Simulation summary

Zn₃Mg₃Hg₄S₄Te₆ (Pm) by PBEsol → energy of mixing from Hg2Zn3S2Te3 and Hg2Mg3S2Te3 in the Cm structure 6.171 meV/atom